DFT results

Q: What does rev-vdW-DF2 give for MoSTe (space group R3m) (+2.4% (0001) biaxial strain)?
A: The energy relative to the unstrained cell is 14.61 meV/atom and the mean in-plane stress, positive in tension is 4.376 GPa.

Task: estimate the rev-vdW-DF2 result for Ge8SSe7 (space group Pm) (+3.6% shear deformation between [010] and [100]).
Answer: mean distance to the nearest neighbour 2.565 Å, shortest distance from S to its first shell of neighbours 2.442 Å and longest distance from S to its first shell of neighbours 2.520 Å

Task: estimate the revTPSS result for lanthanum disilicide (space group P4132).
Answer: volume 21.7 Å³/atom

Task: estimate the PET-OMat-S (machine-learned potential) result for ZrHfSe4 (space group I-4m2) ((001) biaxial strain, ε∥ = +2.25%, ε⊥ = 0).
Answer: energy relative to the unstrained cell 15.41 meV/atom and mean in-plane stress, positive in tension 3.778 GPa